AgCuNiIn in P4/mmm (1 + 1 superlattice) was studied in GGA-PBE, where its volume equals 15.4 Å³ per atom.
A 2D form of gallium(II) sulfide was studied in GGA-PBE, where its calculated smallest direct gap equals 2.670 eV.
Within r2SCAN+D3(BJ), a 2D form of ordered In0.5Ga0.5Se (double layer, interlayer rotation 180°, Se–Se eclipsed across the interface) (remark: doubtful) is found to have an electron affinity of 4.17 eV.
Within PET-OMAD-S (machine-learned potential), Ag4 Al1 Mg1 Sc2 in P4/mmm, tetragonal (superlattice with 1/1 periodicity) is found to have a formation energy of -0.32 eV per atom.